When Sr2CuN2 (space group I4/mmm) is calculated with r²SCAN+rVV10 (remark: the magnetic order is undecided), the magnetic moment per atom is 0.0 μ_B/atom.